(010)-oriented GdO2 surface (space group No. 12), 5.8 Å film | PBEsol | conduction band minimum below the vacuum level: 1.9 eV
ordered ZrS0.5Se1.5, two-dimensional structure | PBEsol | conduction band minimum below the vacuum level: 5.3 eV
(001)-oriented HgKS surface (space group No. 12), 7.1 Å film | r²SCAN+rVV10 | conduction band minimum below the vacuum level: 1.8 eV
Bi2Se2Te (space group No. 160), two-dimensional structure, 2 layers | r²SCAN+D4 (remark: doubtful) | conduction band minimum below the vacuum level: 4.4 eV
(11-20)-oriented AlBNP surface (space group No. 156), 4.7 Å film | WC | conduction band minimum below the vacuum level: 4.0 eV
Ba2GeO2Te2 (space group P21/m), (010) surface, 9.6 Å film | HSE06 | conduction band minimum below the vacuum level: 3.3 eV
(100)-oriented Al4GaAs2Sb3 surface (space group No. 119), 4.2 Å film | HISS | conduction band minimum below the vacuum level: 3.7 eV
(010)-oriented ZnMg2O3 surface (space group No. 40), 4.0 Å film | LDA | conduction band minimum below the vacuum level: 3.7 eV
(100)-oriented Al2GaN3 surface (space group No. 119), 7.8 Å film | HISS | conduction band minimum below the vacuum level: 2.7 eV
(100)-oriented CdPb2S3 surface (space group No. 44), 8.4 Å film | r2SCAN | conduction band minimum below the vacuum level: 3.4 eV
(100)-oriented AlCu2BS4 surface (space group No. 82), 12.7 Å film | r2SCAN (remark: doubtful: the cells may differ in a second way, such as a distortion that only some of them made, so their differences needn't come from the stated change) | conduction band minimum below the vacuum level: 4.8 eV
(010)-oriented Zn3MgSSe3 surface (space group No. 8), 8.0 Å film | HSE06 | conduction band minimum below the vacuum level: 3.3 eV
MgCd4S5 (space group R3m), (11-20) surface, 8.2 Å film | HSE12s | conduction band minimum below the vacuum level: 3.8 eV
(11-20)-oriented Zn4SSe2Te surface (space group No. 160), 4.0 Å film | rev-vdW-DF2 | conduction band minimum below the vacuum level: 3.5 eV
(010)-oriented HoNa3Cl6 surface (space group No. 14), 3.6 Å film | HSE03 | conduction band minimum below the vacuum level: 3.8 eV
Bi2O2ClBr (space group No. 99), two-dimensional structure, 1 layer | PBEsol+D3(BJ) | conduction band minimum below the vacuum level: 5.1 eV
Cs2NbSeCl5 (space group I4mm), (100) surface, 10.9 Å film | HSE06 | conduction band minimum below the vacuum level: 4.2 eV
(001)-oriented β-potassium borohydride surface, 9.8 Å film | PBEsol+D3(BJ) | conduction band minimum below the vacuum level: 0.7 eV
(001)-oriented WMg3O6 surface (space group No. 14), 11.3 Å film | N12-SX | conduction band minimum below the vacuum level: 2.0 eV
(11-20)-oriented BiCoRbCl6 surface (space group No. 149), 6.7 Å film | r2SCAN | conduction band minimum below the vacuum level: 4.6 eV
Pt2SSe2Te (space group No. 4), two-dimensional structure, 4 layers | r²SCAN+rVV10 (remark: doubtful) | conduction band minimum below the vacuum level: 5.4 eV
(11-20)-oriented Bi2UO6 surface (space group No. 164), 3.9 Å film | PBEsol | conduction band minimum below the vacuum level: 4.0 eV
GeP (germanium phosphide), two-dimensional structure | MS0 | conduction band minimum below the vacuum level: 4.2 eV
La2GeI2 (space group No. 166), two-dimensional structure, 1 layer | HSE06 | conduction band minimum below the vacuum level: 4.4 eV
BiTl5Te4, slab model of the (110) surface, about 9 Å thick (on the ordered crystal's own axes), with In for the outermost Tl | HSE12s | conduction band minimum below the vacuum level: 3.7 eV
(100)-oriented GaSc3Y2N6 surface (space group No. 12), 13.7 Å film | vdW-DF2 | conduction band minimum below the vacuum level: 3.0 eV
ordered MoS1.5Te0.5 (space group No. 26), two-dimensional structure, 3 layers | LDA (remark: doubtful) | conduction band minimum below the vacuum level: 6.1 eV
(001)-oriented Ag2BaGeS4 surface (space group No. 23), 4.0 Å film | r2SCAN | conduction band minimum below the vacuum level: 3.4 eV
(010)-oriented ordered Mg0.5Zn0.5Te surface (space group No. 33), 4.4 Å film | r2SCAN | conduction band minimum below the vacuum level: 2.7 eV
(010)-oriented HgPbBaO2Br2 surface (space group No. 8), 8.2 Å film | r²SCAN+rVV10 | conduction band minimum below the vacuum level: 2.2 eV
MoTiS4 (space group No. 8), two-dimensional structure, 1 layer | LDA | conduction band minimum below the vacuum level: 6.2 eV
(001)-oriented MgCaS2 surface (space group No. 63), 10.9 Å film | SG4 | conduction band minimum below the vacuum level: 1.9 eV